Simulation summary

BaSrAu10 [P6/mmm, No. 191], -1.6% uniaxial strain along [0001] / WC (remark: doubtful: it includes the strain energy of another functional's geometry) / strain energy Es 3.875 meV/atom
ZrSnN2Cl2, sheet, -2% biaxial strain in its plane / DFT-PBEsol / strain energy Es 10.12 meV/atom / mean in-plane stress (σxx + σyy)/2 (negative in compression) -4.367 N/m
Re2MoO9 [P4/mmm], -3% uniaxial strain along [110] / MACE-MPA-0 (machine-learned potential) / strain energy Es 7.624 meV/atom / σ (uniaxial, tension positive) -5.845 GPa
Ag6InSn [P4/mmm, No. 123], +3% biaxial strain in the (001) plane, other dimensions held / PET-OMat-S (machine-learned potential) / strain energy Es 14.55 meV/atom / average of the two in-plane principal stresses (tension taken as positive) 3.702 GPa
Sc3In2N5 [C2/m], -0.5% uniaxial strain along [001] / DFT-PBE / strain energy Es 0.281 meV/atom / σ (uniaxial, tension positive) -1.538 GPa
In2Ga5AlN8 [Cm, No. 8], +1.5% biaxial strain in the (100) plane / PET-OMat-S+D3(BJ) (machine-learned potential) / strain energy Es 5.899 meV/atom / average of the two in-plane principal stresses (tension taken as positive) 4.984 GPa
LaScO3 [P6_3/mmc, No. 194], +2% uniaxial strain along [0001] / DFT-PBEsol / strain energy Es 2.444 meV/atom / σ (uniaxial, tension positive) 2.785 GPa
TaNbO5 [Pmc2_1, No. 26], +1.2% biaxial strain in the (010) plane / DFT-PBEsol / strain energy Es 0.532 meV/atom / average of the two in-plane principal stresses (tension taken as positive) 0.789 GPa
Si2CGe [Pmn21], -2.25% biaxial strain in the (001) plane / PET-OMAD-S (machine-learned potential) / strain energy Es 10.21 meV/atom / average of the two in-plane principal stresses (tension taken as positive) -5.079 GPa
chalcopyrite AgInSe2, -1% biaxial strain in the (001) plane / PET-OMat-S (machine-learned potential) / strain energy Es 0.683 meV/atom / average of the two in-plane principal stresses (tension taken as positive) -0.374 GPa
Ti3Co3Ge2Si [P-6, No. 174], +2.4% uniaxial strain along [1-100] / MACE-MPA-0 (machine-learned potential) / strain energy Es 3.424 meV/atom / σ (uniaxial, tension positive) 3.305 GPa
WMo3S6Se2 [Pmm2], +2.4% shear strain between [100] and [001] / PBE+D3(BJ) / strain energy Es 2.781 meV/atom / shear stress σs 2.069 GPa
NaI [Fm-3m], +0.5% biaxial strain in the (111) plane / PET-OMAD-S+D3(BJ) (machine-learned potential) / strain energy Es 0.121 meV/atom / average of the two in-plane principal stresses (tension taken as positive) 0.133 GPa
ScInGa2O6 [R3, No. 146], -3.6% uniaxial strain along [1-100], other dimensions held / MACE-MPA-0 (machine-learned potential) / strain energy Es 14.34 meV/atom / σ (uniaxial, tension positive) -11.65 GPa
CoAuC2Se2 [Pc, No. 7], -1.5% biaxial strain in the (001) plane, other dimensions held / PET-OMat-S (machine-learned potential) / strain energy Es 5.783 meV/atom / average of the two in-plane principal stresses (tension taken as positive) -4.849 GPa
MgSnGe2Sb4 [Cm], +3% uniaxial strain along [010] / MACE-MPA-0 (machine-learned potential) / strain energy Es 4.181 meV/atom / σ (uniaxial, tension positive) 1.566 GPa